Computed values

| Formula | System | Functional | Remark | ν_O-H (harmonic) [1/cm] | O–H bond length [angstrom] | H Bader charge [e] |
|---|---|---|---|---|---|---|
| interstitial hydrogen in amorphous InGaZnO₄ | -1 charge state, OH with O bonded to Zn (2.05 Å) and In×2 (2.24/2.40 Å), d(H···O) = 1.74 Å to the next O | r²SCAN | a learned potential made the glass; this method's wavenumbers just missed their lab check | 3182 | 0.992 | 0.60 |